Formula, Symmetry, Theory, Cell volume per atom [Å³/atom]
AlPS2Se2, P1, r2SCAN, 24.9